First-principles data

Pd-In-Al compound Pd2InAl, (110) surface slab, about 9 Å thick, with Hf for the outermost Al
functional: DFT-LDA
work function Φ: 4.42 eV

La-Pt-Zn compound La5PtZn4 [P4/mmm], (110) surface, 10.5 Å film
functional: optB88-vdW
work function Φ: 3.08 eV

CeAgSi2 [Cmcm], (001) surface, 6.2 Å film
functional: hybrid DFT (HSE06)
remark: doubtful
work function Φ: 3.86 eV

Co-Pt-Cu compound CoPtCu2 [I4/mmm], (100) surface, 3.6 Å film
functional: DFT (PBEsol)
work function Φ: 5.04 eV

cobalt gallium germanide Co3Ga2Ge2 [Immm], (100) surface, 9.7 Å film
functional: hybrid DFT (HSE06)
work function Φ: 4.80 eV

TiRuFeAl [F-43m], (110) surface, 4.2 Å film
functional: BEEF-vdW
remark: doubtful
work function Φ: 4.56 eV

B2C2Sr, (100) surface slab, about 8 Å thick ({110} on the underlying tetragonal axes), with Ga for the outermost B
functional: DFT (r2SCAN)
work function Φ: 4.25 eV

hafnium ruthenium silicide HfRuSi [Pnma], (100) surface, 9.5 Å film
functional: BLYP
work function Φ: 4.14 eV